hybrid DFT (HSE06) gives CsRbLiInH6 (P3m1) (+1.6% biaxial strain in the (0001) plane) a calculated band gap of 2.5 eV.
PBEsol+SOC predicts that L21 MnCo$_{2}$Si (+0.5% biaxial strain in the (001) plane) has a calculated band gap of 0.0 eV. Measurements on unstrained MnCo2Si (full-Heusler, Fm-3m) find a band gap of 0 eV (metallic, no gap).
HSEsol gives RhPt$_{2}$Sn (P4/mmm) a calculated band gap of 0.0 eV.
hybrid DFT (HSE06) gives Cs$_{2}$RbTlCl$_{4}$ (I4/mmm) a calculated band gap of 5.0 eV.
HISS predicts that SnSiGe$_{5}$C (Cm) has a calculated band gap of 0.0 eV.
GW (G0W0@HSE06) gives Ba$_{2}$InO$_{3}$Br (P4/nmm) (+2% biaxial strain in the (001) plane) a calculated band gap of 3.5 eV.
DFT-PBEsol gives Hg$_{2}$CdSeTe$_{2}$ (Cm) a calculated band gap of 0.0 eV.
r²SCAN+SOC predicts that Nb (Cccm) has a calculated band gap of 0.0 eV. In experiments on Nb (Im-3m), the band gap is 0 eV (a metal, no gap).
r²SCAN+D3(BJ) predicts that BaZnF$_{4}$ (Cmcm) has a calculated band gap of 5.2 eV.
hybrid DFT (HSE06) gives ZrAu$_{2}$Al (Fm-3m) a calculated band gap of 0.0 eV.
DD-r²SCANH predicts that RbGaAsH (P3m1) has a calculated band gap of 1.9 eV.
GW (G0W0@r²SCAN) predicts that GeSi$_{4}$ (C2/m) has a calculated band gap of 1.1 eV. In experiments on Si0.8Ge0.2 (alloy, amorphous), the optical gap is 1.62 eV (film, hydrogenated (a-Si1-xGex:H), glow discharge).